Computed values

[r²SCAN] amorphous InGaZnO4 quenched at 270 K/ps, In atom (bonded to 5 O; 3.64 Å from the defect) at an O vacancy holding one H (charge +1; as H on metal; the missing O was bonded to 1 In, 1 Ga and 2 Zn; nearest metals Ga at 1.9 Å, In at 2.2 Å, Zn at 2.3 Å, Zn at 2.5 Å and Zn at 3.6 Å) (remark: such values missed their lab check, which had only other elements; a learned potential made the glass; includes a lasting rearrangement of the glass; the sign means little, as η is near 1): ¹¹⁵In quadrupolar coupling constant C_Q = -175 MHz, electric field gradient asymmetry parameter = 0.99
[HSE06 on r²SCAN geometries] amorphous In-Ga-Zn oxide (In:Ga:Zn = 1:1:2), In atom (bonded to 6 O; 3.75 Å from the defect) at an O vacancy holding two H (charge +2; as one H on metal and a hydroxyl; the missing O was bonded to 1 In and 3 Zn; nearest metals Zn at 2.0 Å, Zn at 2.0 Å, In at 2.1 Å, Zn at 2.4 Å and Zn at 3.6 Å) (remark: such values missed their lab check, which had only other elements; a learned potential made the glass): ¹¹⁵In quadrupolar coupling constant C_Q = -290 MHz
[HSE06 on r²SCAN geometries] amorphous In-Ga-Zn oxide (In:Ga:Zn = 2:1:1), In atom (bonded to 6 O; 3.88 Å from the defect) at an O vacancy holding one H (charge -1; as H on metal; the missing O was bonded to 3 In and 1 Zn; nearest metals Zn at 1.8 Å, In at 2.2 Å, In at 2.7 Å, In at 2.8 Å and In at 3.4 Å) (remark: such values missed their lab check, which had only other elements; a learned potential made the glass; it may ionize in a larger cell; metals trap two of the electrons, and in HSE06 such forms are almost never as stable as charge +1): ¹¹⁵In quadrupolar coupling constant C_Q = -251 MHz